Calculated properties

Within DFT (PBE), CdZn<sub>2</sub>Se<sub>3</sub> (space group No. 156) (uniaxial strain ε = +1.5% along [11-20]) is found to have an average volume per atom of 25.7 Å3/atom. Within MACE-MPA-0 (machine-learned potential), Nb<sub>5</sub>P<sub>6</sub> (space group No. 193) is found to have an elastic stiffness constant C<sub>44</sub> of 88.76 GPa.